First-principles data

untwisted (0°) bilayer InSe under in-plane interlayer translation from AbbA BccB to AbbA CaaC, 1 GPa out-of-plane compression, bottom-to-top site notation, anions capitalized by r2SCAN+rVV10 (remark: not checked against measurements) → 2D elastic constant C11 of one layer 59.9 N/m, 2D elastic constant C12 of one layer 17.5 N/m